Computed values

Q: What does HSE06 on r2SCAN geometries give for an O atom (bonded to 3 In; to 4 In without the defect; 3.73 Å from the defect) at interstitial H (charge -1; as a hydroxyl; nearest metals Zn at 2.4 Å, Zn at 2.4 Å, Ga at 2.6 Å, In at 2.9 Å and In at 3.5 Å) in low-density a-InGaZnO4 model with ρ = 5.24 g·cm⁻³ (remark: such values missed their lab check; a learned potential made the glass; it may ionize in a larger cell; metals trap two of the electrons, and in HSE06 such forms are almost never as stable as charge +1)?
A: The ¹⁷O quadrupolar coupling constant C_Q is 5.13 MHz.

Q: What does HSE06 on r2SCAN geometries give for an O atom (bonded to 4 Zn; 3.11 Å from the defect) at an O vacancy holding one H (charge -1; as H on metal; the missing O was bonded to 1 Ga and 2 Zn; nearest metals Zn at 1.6 Å, Zn at 1.7 Å, Zn at 2.1 Å, Zn at 2.2 Å and Zn at 3.3 Å) in amorphous In-Ga-Zn oxide (In:Ga:Zn = 1:1:4) (remark: such values missed their lab check; a learned potential made the glass; it may ionize in a larger cell; metals trap two of the electrons, and in HSE06 such forms are almost never as stable as charge +1; includes a lasting rearrangement of the glass)?
A: The ¹⁷O quadrupolar coupling constant C_Q is 3.42 MHz.

Task: estimate the DFT (r2SCAN) result for an O atom (neighbours Ga at 1.82 Å (which has 4 O), Ga at 1.93 Å (5 O), In at 2.19 Å (5 O); 3.68 Å from the defect) at interstitial H (charge -1; as H on metal; nearest metals In at 1.8 Å, In at 2.1 Å, Zn at 2.5 Å, Ga at 2.5 Å and Zn at 3.2 Å) in amorphous In-Ga-Zn oxide (In:Ga:Zn = 4:2:3) (remark: such values missed their lab check; a learned potential made the glass; usually not the lowest form at this charge).
Answer: ¹⁷O quadrupolar coupling constant C_Q 3.95 MHz and η (EFG) 0.70

Task: estimate the HSE06 on r2SCAN geometries result for an O atom (bonded to 3 Ga at 1.83 to 1.85 Å) in glassy Ga2O3 (quenched sample no. 3, free of defects) (remark: such values missed their lab check; a learned potential made the glass).
Answer: ¹⁷O quadrupolar coupling constant C_Q 5.45 MHz

Task: estimate the LAK on r2SCAN geometries result for an O atom (bonded to 2 In and 1 Zn at 1.93 to 2.03 Å) in amorphous indium-zinc oxide (5:1 In:Zn) (quenched sample no. 1, free of defects) (remark: such values missed their lab check; a learned potential made the glass).
Answer: ¹⁷O quadrupolar coupling constant C_Q 4.79 MHz

Task: estimate the DFT (r2SCAN) result for an O atom (bonded to 2 In and 2 Zn at 1.98 to 2.30 Å) in amorphous indium-zinc oxide (1:3 In:Zn) (quenched sample no. 3, free of defects) (remark: such values missed their lab check; a learned potential made the glass).
Answer: ¹⁷O quadrupolar coupling constant C_Q -2.76 MHz and η (EFG) 0.50

Q: What does DFT (r2SCAN) give for an O atom (bonded to 1 In, 1 Ga and 1 Zn at 1.80 to 2.07 Å) in amorphous In-Ga-Zn-O (In:Ga:Zn = 2:1:1) (quenched sample no. 1, free of defects) (remark: such values missed their lab check; a learned potential made the glass; the sign means little, as η is near 1)?
A: The ¹⁷O quadrupolar coupling constant C_Q is 4.16 MHz and the η (EFG) is 0.90.

Q: What does DFT (r2SCAN) give for an O atom (bonded to 2 In and 2 Ga at 1.94 to 2.34 Å) in amorphous indium-gallium oxide (1:1 In:Ga) (quenched sample no. 2, free of defects) (remark: such values missed their lab check; a learned potential made the glass)?
A: The ¹⁷O quadrupolar coupling constant C_Q is 2.15 MHz and the η (EFG) is 0.83.

Task: estimate the DFT (r2SCAN) result for an O atom (bonded to 2 In and 2 Zn; 3.01 Å from the defect) at interstitial H (charge -1; as a hydroxyl; nearest metals In at 2.2 Å, Zn at 2.4 Å, Zn at 2.5 Å, In at 2.5 Å and In at 2.9 Å) in amorphous In-Ga-Zn-O (In:Ga:Zn = 5:1:6) (remark: such values missed their lab check; a learned potential made the glass; metals trap two of the electrons, and in HSE06 such forms are almost never as stable as charge +1; includes a lasting rearrangement of the glass).
Answer: ¹⁷O quadrupolar coupling constant C_Q 2.06 MHz and η (EFG) 0.24

Task: estimate the LAK on r2SCAN geometries result for an O atom (bonded to 1 Ga and 3 Zn; 3.37 Å from the defect) at an O vacancy (charge 0; the missing O was bonded to 2 In and 2 Zn; nearest metals Zn at 1.6 Å, Zn at 1.7 Å, In at 1.9 Å, In at 2.6 Å and Ga at 3.4 Å) in amorphous In-Ga-Zn-O (In:Ga:Zn = 2:1:2) (remark: such values missed their lab check; a learned potential made the glass).
Answer: ¹⁷O quadrupolar coupling constant C_Q -1.88 MHz

Task: estimate the LAK on r2SCAN geometries result for an O atom (bonded to 2 In and 1 Ga; 3.16 Å from the defect) at an O vacancy holding one H (charge +1; as H on metal; the missing O was bonded to 2 In and 1 Ga; nearest metals Ga at 1.9 Å, In at 2.2 Å, In at 2.4 Å, Ga at 3.0 Å and Ga at 3.4 Å) in amorphous indium-gallium oxide (1:2 In:Ga) (remark: such values missed their lab check; a learned potential made the glass; the sign means little, as η is near 1).
Answer: ¹⁷O quadrupolar coupling constant C_Q -5.08 MHz

Q: What does HSE06 on r2SCAN geometries give for an O atom (bonded to 2 In and 1 Zn; 3.11 Å from the defect) at interstitial H (charge +1; as a hydroxyl; nearest metals Zn at 2.4 Å, In at 2.5 Å, In at 2.7 Å, Ga at 3.0 Å and In at 3.0 Å) in amorphous In-Ga-Zn-O (In:Ga:Zn = 3:1:2) (remark: such values missed their lab check; a learned potential made the glass)?
A: The ¹⁷O quadrupolar coupling constant C_Q is 4.93 MHz.

Task: estimate the DFT (r2SCAN) result for an O atom (bonded to 4 Zn at 1.93 to 2.01 Å) in amorphous indium-zinc oxide (1:5 In:Zn) (quenched sample no. 1, free of defects) (remark: such values missed their lab check; a learned potential made the glass).
Answer: ¹⁷O quadrupolar coupling constant C_Q -1.60 MHz and η (EFG) 0.71

Task: estimate the LAK on r2SCAN geometries result for an O atom (bonded to 2 In and 2 Zn; 3.59 Å from the defect) at interstitial H (charge +1; as a hydroxyl; nearest metals Zn at 2.2 Å, Ga at 2.5 Å, In at 2.7 Å, In at 2.7 Å and In at 2.7 Å) in amorphous In-Ga-Zn oxide (In:Ga:Zn = 5:1:3) (remark: such values missed their lab check; a learned potential made the glass; the structure isn't a minimum in HSE06).
Answer: ¹⁷O quadrupolar coupling constant C_Q -1.78 MHz

Task: estimate the DFT (r2SCAN) result for an O atom (bonded to 2 Ga and 1 Zn at 1.79 to 2.05 Å) in amorphous Ga-Zn oxide (Ga:Zn = 5:1) (defect-free, quenched sample 2) (remark: such values missed their lab check; a learned potential made the glass).
Answer: ¹⁷O quadrupolar coupling constant C_Q 5.30 MHz and η (EFG) 0.60

Q: What does HSE06 on r2SCAN geometries give for an O atom (bonded to 3 In at 2.07 to 2.10 Å) in amorphous indium-gallium oxide (2:1 In:Ga) (quenched sample no. 2, free of defects) (remark: such values missed their lab check; a learned potential made the glass)?
A: The ¹⁷O quadrupolar coupling constant C_Q is 3.46 MHz.